Calculated properties

Calculations on BaLaAlO4 (P212121) with r2SCAN meta-GGA yield a mean linear thermal expansivity at 100 K of 6.9 ×10⁻⁶ K⁻¹, a mean linear thermal expansivity at 200 K of 9.6 ×10⁻⁶ K⁻¹, a mean linear thermal expansivity at 300 K of 10.7 ×10⁻⁶ K⁻¹, a mean linear thermal expansivity at 400 K of 11.3 ×10⁻⁶ K⁻¹, a mean linear thermal expansivity at 500 K of 11.6 ×10⁻⁶ K⁻¹ and a mean linear thermal expansivity at 700 K of 12.0 ×10⁻⁶ K⁻¹.

Calculations on W3MoSe8 (P-6m2) with r2SCAN+rVV10 yield a mean linear thermal expansivity at 100 K of 5.4 ×10⁻⁶ K⁻¹, a mean linear thermal expansivity at 200 K of 7.2 ×10⁻⁶ K⁻¹, a mean linear thermal expansivity at 300 K of 7.7 ×10⁻⁶ K⁻¹, a mean linear thermal expansivity at 400 K of 7.9 ×10⁻⁶ K⁻¹, a mean linear thermal expansivity at 500 K of 8.0 ×10⁻⁶ K⁻¹ and a mean linear thermal expansivity at 700 K of 8.1 ×10⁻⁶ K⁻¹.

Calculations on marcasite-type RuTe2 with r2SCAN meta-GGA yield a mean linear thermal expansivity at 100 K of 4.8 ×10⁻⁶ K⁻¹, a mean linear thermal expansivity at 200 K of 7.0 ×10⁻⁶ K⁻¹, a mean linear thermal expansivity at 300 K of 7.5 ×10⁻⁶ K⁻¹, a mean linear thermal expansivity at 400 K of 7.7 ×10⁻⁶ K⁻¹, a mean linear thermal expansivity at 500 K of 7.8 ×10⁻⁶ K⁻¹ and a mean linear thermal expansivity at 700 K of 7.9 ×10⁻⁶ K⁻¹.

With r2SCAN meta-GGA, we obtain for Bi12GeO20 (I23) a mean linear thermal expansivity at 1000 K of 17.1 ×10⁻⁶ K⁻¹.

With r2SCAN meta-GGA, we obtain for Lu6IrO12 (R-3) a mean linear thermal expansivity at 1000 K of 9.3 ×10⁻⁶ K⁻¹ and a mean linear thermal expansivity at 1300 K of 9.4 ×10⁻⁶ K⁻¹.

Calculations on hexagonal La2O3 (P-3m1) with r2SCAN meta-GGA yield a mean linear thermal expansivity at 100 K of 8.3 ×10⁻⁶ K⁻¹, a mean linear thermal expansivity at 200 K of 12.0 ×10⁻⁶ K⁻¹, a mean linear thermal expansivity at 300 K of 13.2 ×10⁻⁶ K⁻¹, a mean linear thermal expansivity at 400 K of 13.7 ×10⁻⁶ K⁻¹, a mean linear thermal expansivity at 500 K of 14.0 ×10⁻⁶ K⁻¹ and a mean linear thermal expansivity at 700 K of 14.2 ×10⁻⁶ K⁻¹. Experimentally, it has a linear thermal expansion coefficient of 11.9 10⁻⁶/K (298 to 1053 K).

Calculations on Sr2TaN3 (C2/c) with r2SCAN meta-GGA yield a mean linear thermal expansivity at 1000 K of 11.0 ×10⁻⁶ K⁻¹.

Calculations on Sc2Al (P63/mmc) with r2SCAN meta-GGA yield a mean linear thermal expansivity at 1000 K of 11.5 ×10⁻⁶ K⁻¹.

Calculations on Cu3AsSe4 (I-42m) with r2SCAN meta-GGA yield a mean linear thermal expansivity at 100 K of 6.7 ×10⁻⁶ K⁻¹, a mean linear thermal expansivity at 200 K of 10.5 ×10⁻⁶ K⁻¹, a mean linear thermal expansivity at 300 K of 11.5 ×10⁻⁶ K⁻¹, a mean linear thermal expansivity at 400 K of 11.9 ×10⁻⁶ K⁻¹, a mean linear thermal expansivity at 500 K of 12.2 ×10⁻⁶ K⁻¹ and a mean linear thermal expansivity at 700 K of 12.6 ×10⁻⁶ K⁻¹.

Calculations on MgNi3B2 (P6422) with r2SCAN meta-GGA yield a mean linear thermal expansivity at 100 K of 3.6 ×10⁻⁶ K⁻¹, a mean linear thermal expansivity at 200 K of 7.5 ×10⁻⁶ K⁻¹, a mean linear thermal expansivity at 300 K of 9.3 ×10⁻⁶ K⁻¹, a mean linear thermal expansivity at 400 K of 10.2 ×10⁻⁶ K⁻¹, a mean linear thermal expansivity at 500 K of 10.7 ×10⁻⁶ K⁻¹ and a mean linear thermal expansivity at 700 K of 11.3 ×10⁻⁶ K⁻¹.

Calculations on A15 Nb3Te with r2SCAN meta-GGA yield a mean linear thermal expansivity at 1000 K of 9.0 ×10⁻⁶ K⁻¹ and a mean linear thermal expansivity at 1300 K of 9.1 ×10⁻⁶ K⁻¹.

Calculations on galena (PbS) (Fm-3m) with r2SCAN+rVV10 yield a mean linear thermal expansivity at 100 K of 18.5 ×10⁻⁶ K⁻¹, a mean linear thermal expansivity at 200 K of 21.0 ×10⁻⁶ K⁻¹, a mean linear thermal expansivity at 300 K of 22.0 ×10⁻⁶ K⁻¹, a mean linear thermal expansivity at 400 K of 22.0 ×10⁻⁶ K⁻¹, a mean linear thermal expansivity at 500 K of 22.0 ×10⁻⁶ K⁻¹ and a mean linear thermal expansivity at 700 K of 22.0 ×10⁻⁶ K⁻¹. As measured, it has a linear thermal expansion coefficient of 20 10⁻⁶/K (298 K).

With r2SCAN meta-GGA, we obtain for Zn2SnO4 (P4122) a mean linear thermal expansivity at 1000 K of 9.0 ×10⁻⁶ K⁻¹ and a mean linear thermal expansivity at 1300 K of 9.1 ×10⁻⁶ K⁻¹.

With r2SCAN meta-GGA, we obtain for MnP-type PdGe a mean linear thermal expansivity at 100 K of 8.8 ×10⁻⁶ K⁻¹, a mean linear thermal expansivity at 200 K of 11.7 ×10⁻⁶ K⁻¹, a mean linear thermal expansivity at 300 K of 12.4 ×10⁻⁶ K⁻¹, a mean linear thermal expansivity at 400 K of 12.6 ×10⁻⁶ K⁻¹, a mean linear thermal expansivity at 500 K of 12.8 ×10⁻⁶ K⁻¹ and a mean linear thermal expansivity at 700 K of 12.9 ×10⁻⁶ K⁻¹.

With r2SCAN meta-GGA, we obtain for Sr2NbN3 (C2/c) a mean linear thermal expansivity at 100 K of 6.4 ×10⁻⁶ K⁻¹, a mean linear thermal expansivity at 200 K of 8.8 ×10⁻⁶ K⁻¹, a mean linear thermal expansivity at 300 K of 9.7 ×10⁻⁶ K⁻¹, a mean linear thermal expansivity at 400 K of 10.1 ×10⁻⁶ K⁻¹, a mean linear thermal expansivity at 500 K of 10.4 ×10⁻⁶ K⁻¹ and a mean linear thermal expansivity at 700 K of 10.7 ×10⁻⁶ K⁻¹.

With r2SCAN meta-GGA, we obtain for theta-Al2O3 (C2/m) a mean linear thermal expansivity at 1300 K of 7.2 ×10⁻⁶ K⁻¹.

Calculations on tetragonal MoB with r2SCAN meta-GGA yield a mean linear thermal expansivity at 1000 K of 7.2 ×10⁻⁶ K⁻¹ and a mean linear thermal expansivity at 1300 K of 7.4 ×10⁻⁶ K⁻¹.

With r2SCAN meta-GGA, we obtain for TiFeSb (F-43m) a mean linear thermal expansivity at 100 K of 6.0 ×10⁻⁶ K⁻¹, a mean linear thermal expansivity at 200 K of 9.2 ×10⁻⁶ K⁻¹, a mean linear thermal expansivity at 300 K of 10.0 ×10⁻⁶ K⁻¹, a mean linear thermal expansivity at 400 K of 10.4 ×10⁻⁶ K⁻¹, a mean linear thermal expansivity at 500 K of 10.5 ×10⁻⁶ K⁻¹ and a mean linear thermal expansivity at 700 K of 10.7 ×10⁻⁶ K⁻¹.

With r2SCAN meta-GGA, we obtain for B20 MnSi (P213) a mean linear thermal expansivity at 100 K of 3.8 ×10⁻⁶ K⁻¹, a mean linear thermal expansivity at 200 K of 8.0 ×10⁻⁶ K⁻¹, a mean linear thermal expansivity at 300 K of 9.4 ×10⁻⁶ K⁻¹, a mean linear thermal expansivity at 400 K of 10.0 ×10⁻⁶ K⁻¹, a mean linear thermal expansivity at 500 K of 10.3 ×10⁻⁶ K⁻¹ and a mean linear thermal expansivity at 700 K of 10.5 ×10⁻⁶ K⁻¹.

Calculations on hexagonal CdSe with r2SCAN+rVV10 yield a mean linear thermal expansivity at 1300 K of 3.6 ×10⁻⁶ K⁻¹.

With r2SCAN+U, we obtain for MgVO3 (Cmcm) a mean linear thermal expansivity at 100 K of -1.9 ×10⁻⁶ K⁻¹, a mean linear thermal expansivity at 200 K of 0.1 ×10⁻⁶ K⁻¹, a mean linear thermal expansivity at 300 K of 1.7 ×10⁻⁶ K⁻¹, a mean linear thermal expansivity at 400 K of 2.6 ×10⁻⁶ K⁻¹, a mean linear thermal expansivity at 500 K of 3.2 ×10⁻⁶ K⁻¹ and a mean linear thermal expansivity at 700 K of 3.7 ×10⁻⁶ K⁻¹.

With r2SCAN meta-GGA, we obtain for Ta4Co2N (Fd-3m) a mean linear thermal expansivity at 1000 K of 6.8 ×10⁻⁶ K⁻¹ and a mean linear thermal expansivity at 1300 K of 6.9 ×10⁻⁶ K⁻¹.

Calculations on β-Mn3Al9Si with r2SCAN meta-GGA yield a mean linear thermal expansivity at 1000 K of 13.3 ×10⁻⁶ K⁻¹.

Calculations on Bi2Ge3O9 (P63/m) with r2SCAN meta-GGA yield a mean linear thermal expansivity at 1000 K of 5.9 ×10⁻⁶ K⁻¹ and a mean linear thermal expansivity at 1300 K of 5.9 ×10⁻⁶ K⁻¹.

With r2SCAN meta-GGA, we obtain for type-II clathrate Ge a mean linear thermal expansivity at 1000 K of 7.2 ×10⁻⁶ K⁻¹ and a mean linear thermal expansivity at 1300 K of 7.2 ×10⁻⁶ K⁻¹.

With r2SCAN meta-GGA, we obtain for Ti4C3N (Pm-3m) a mean linear thermal expansivity at 100 K of 1.8 ×10⁻⁶ K⁻¹, a mean linear thermal expansivity at 200 K of 4.7 ×10⁻⁶ K⁻¹, a mean linear thermal expansivity at 300 K of 6.4 ×10⁻⁶ K⁻¹, a mean linear thermal expansivity at 400 K of 7.3 ×10⁻⁶ K⁻¹, a mean linear thermal expansivity at 500 K of 7.8 ×10⁻⁶ K⁻¹ and a mean linear thermal expansivity at 700 K of 8.3 ×10⁻⁶ K⁻¹.

With r2SCAN meta-GGA, we obtain for Ba2ZrTiO6 (Fm-3m) a mean linear thermal expansivity at 100 K of 6.6 ×10⁻⁶ K⁻¹, a mean linear thermal expansivity at 200 K of 9.8 ×10⁻⁶ K⁻¹, a mean linear thermal expansivity at 300 K of 11.2 ×10⁻⁶ K⁻¹, a mean linear thermal expansivity at 400 K of 11.8 ×10⁻⁶ K⁻¹, a mean linear thermal expansivity at 500 K of 12.2 ×10⁻⁶ K⁻¹ and a mean linear thermal expansivity at 700 K of 12.5 ×10⁻⁶ K⁻¹.

Calculations on CaNi4O8 (R-3m) with r2SCAN+U yield a mean linear thermal expansivity at 1300 K of 8.2 ×10⁻⁶ K⁻¹.

Calculations on Hf5Te4 (I4/m) with r2SCAN meta-GGA yield a mean linear thermal expansivity at 100 K of 9.0 ×10⁻⁶ K⁻¹, a mean linear thermal expansivity at 200 K of 10.6 ×10⁻⁶ K⁻¹, a mean linear thermal expansivity at 300 K of 11.0 ×10⁻⁶ K⁻¹, a mean linear thermal expansivity at 400 K of 11.1 ×10⁻⁶ K⁻¹, a mean linear thermal expansivity at 500 K of 11.2 ×10⁻⁶ K⁻¹ and a mean linear thermal expansivity at 700 K of 11.4 ×10⁻⁶ K⁻¹.

With r2SCAN meta-GGA, we obtain for trigonal YOF a mean linear thermal expansivity at 100 K of 5.5 ×10⁻⁶ K⁻¹, a mean linear thermal expansivity at 200 K of 10.0 ×10⁻⁶ K⁻¹, a mean linear thermal expansivity at 300 K of 11.7 ×10⁻⁶ K⁻¹, a mean linear thermal expansivity at 400 K of 12.5 ×10⁻⁶ K⁻¹, a mean linear thermal expansivity at 500 K of 12.9 ×10⁻⁶ K⁻¹ and a mean linear thermal expansivity at 700 K of 13.2 ×10⁻⁶ K⁻¹.

With r2SCAN meta-GGA, we obtain for ZrF4 (P21/c) a mean linear thermal expansivity at 100 K of 3.1 ×10⁻⁶ K⁻¹, a mean linear thermal expansivity at 200 K of 7.0 ×10⁻⁶ K⁻¹, a mean linear thermal expansivity at 300 K of 8.8 ×10⁻⁶ K⁻¹, a mean linear thermal expansivity at 400 K of 9.6 ×10⁻⁶ K⁻¹, a mean linear thermal expansivity at 500 K of 10.0 ×10⁻⁶ K⁻¹ and a mean linear thermal expansivity at 700 K of 10.4 ×10⁻⁶ K⁻¹.

With r2SCAN meta-GGA, we obtain for 8H-SiC (P63mc) a mean linear thermal expansivity at 1000 K of 5.0 ×10⁻⁶ K⁻¹ and a mean linear thermal expansivity at 1300 K of 5.2 ×10⁻⁶ K⁻¹.